When TiCoNi₂Al₄ (P4/mmm) is calculated with DFT (r2SCAN), the a is 3.952 Å and the length of lattice vector c is 6.520 Å.
We ran PBEsol+DMFT on Ti substituting for Sn in δ-AuSn (P6₃/mmc) (1 in 16) and found that its largest screened d-shell local moment in the paramagnetic phase is 0.974 μB and its maximum instantaneous local moment of a d shell is 1.812 μB.
We ran PET-OMat-S+D3(BJ) (machine-learned potential) on Ba₂Pd₂SeS₃ (Pm) and found that its bulk modulus B_0 is 45 GPa.
When TiAuAl(11-20) (P-6m2) (10.9 Å film) is calculated with PET-OMat-S (machine-learned potential), the E_surf is 1.5 J m-2.
We ran DFT (r2SCAN) on Ni substituting for Co in Nb₂Fe₃Co (R-3m) (1 in 4) and found that its DOS near E_F (about ±0.4 eV) is 1.069 states/eV per atom, its spin polarization ratio near the Fermi energy is 10.07 %, its net magnetic moment of the simulation cell (spin only) is 35.83 μB and its largest on-site spin moment is 2.622 μB.
When a two-dimensional structure of SbSeCl (P6₃mc) (1 layer) is calculated with evGW0@r2SCAN, the theoretical VBM–CBM gap is 2.7 eV.
When Ni3Pt (P63/mmc) is calculated with DFT (LDA), the net spin moment is 0.6 Bohr magnetons per atom. Measurements on Ni0.75Pt0.25 (alloy) find a saturation moment per atom of 0.44 μB.
We ran r2SCAN+SOC on SrMgPd₂Ga(100) (I-4m2) (4.2 Å film) and found that its E_surf is 0.9 J m-2.
When Ir₄RhAl₅(110) (P4/mmm) (6.3 Å film) is calculated with hybrid DFT (HSE06) (remark: doubtful), the DOS near E_F (about ±0.2 eV) is 0.266 states/eV per atom.
We ran DD-RSH-CAM on Mg substituting for Ge (site 1 of 2) in GeS₂ (Fdd2) (1 in 12) and found that its theoretical occupied-unoccupied gap is 2.149 eV, its net magnetic moment of the simulation cell (spin only) is 2 μB and its largest on-site spin moment is 0.362 μB.
We ran SCAN on neutral antisite Ga on the As sublattice (site 2 of 3) in Ga₄Al₂P₃As₃ (Pm) (24-atom cell, from the pure elements) (remark: doubtful: it includes the strain energy of another functional's geometry) and found that its formation enthalpy is 1.9 eV.
When IrSiTe(010) (P2₁/c) (6.3 Å film) is calculated with DFT (r2SCAN), the electron affinity (EA) is 4.7 eV.